Calculated properties

1. CsGa(SeO3)2 [R-3m], temperature: 300: Boltzmann equation in PET-MAD, on a structure that the potential relaxed and DFT didn't MLIP-BTE ⟨κ_lat⟩ at 300 K 2.80 W/(m·K), MLIP-BTE lattice thermal conductivity κ_L in the best-conducting direction at 300 K 3.73 W/(m·K), min. principal κ_L (300 K, BTE, MLIP) 0.95 W/(m·K), κ_ph anisotropy ratio (max/min, 300 K, MLFF + BTE) 3.92, average isotopically pure lattice thermal conductivity at 300 K (BTE, machine-learning potential) 2.83 W/(m·K), MLIP-BTE average phonon linewidth normalized by frequency at 300 K 3.1 %
2. MgPo6Te2 [P4/nmm, tetragonal]: DFT (r2SCAN) minimum plasma frequency over polarization directions 0.06 eV, solar absorptance α_s (flat surface) 10 %, Q_LSP (−ε′/ε″) at 350 nm 3.39, reflectance (350 nm) 83 %, daylight transmittance at a film thickness of 10 nm 40 %, variation of reflectance R with polarisation at 350 nm 8 points
3. Sc5MgCoRu intermetallic [Cm, monoclinic]: DFT (r2SCAN) v_F 1.49 10⁵ m/s
4. ScHf3Si4 (scandium hafnium silicide) [Pm, monoclinic]: r²SCAN+rVV10 magnetic moment per atom 0.00 μB per atom
5. Na2AuBi intermetallic [Cmcm, orthorhombic]: r²SCAN, quasi-harmonic to first order r²SCAN orientation-averaged coefficient of linear thermal expansion at 300 K 33.2 10⁻⁶/K, thermodynamic Gruneisen parameter γ_th at T = 300 K from the r2SCAN meta-GGA 1.64
6. LiCaAs [Pnma]: hybrid DFT (HSE06) calculated minimum direct band gap 1.83 eV, mass per unit volume 3.29 g/cm³, energy above the convex hull of competing phases -81 meV atom⁻¹
7. Ba2TiSnO6 (barium titanium tin oxide) [R-3m, rhombohedral]: an independent-particle absorption spectrum (r²SCAN, shifted to G0W0's gap) absorption onset (α = 1 μm⁻¹) 4.53 eV, birefringence Δn at 230 nm 0.130, real part of the complex refractive index at 230 nm 2.97, calculated absorption onset relative to the band gap 0.22 eV
8. CaEuSnCl6 (calcium europium tin chloride) [P-6, hexagonal]: r²SCAN+rVV10 mass per unit volume 4.10 g/cm³, cohesive energy 4.02 eV per atom